Simulation summary

hybrid DFT (HSE06) gives a (10-10)-oriented surface of trigonal Sn3Cu2Au in P-3m1 (3.6 Å thick layer) a calculated band gap of 0.00 eV.
PBE0 gives hexagonal GaInSTe in P-6m2 a calculated widest gap near the Fermi level of 0.660 eV and a calculated gap between filled and empty levels of 0.660 eV.
hybrid DFT (HSE06) gives a substitutional As impurity at the N site (As_N) (site 1 of 4) in tetragonal ZrHf4CN4 in I4mm (1-in-20 replacement) (remark: doubtful: it includes the strain energy of another functional's geometry) a substitution energy of 4.78 eV.
hybrid DFT (HSE06) gives monoclinic CdCu2GeSTe3 in Cm a volume of 26.5 Å³/atom.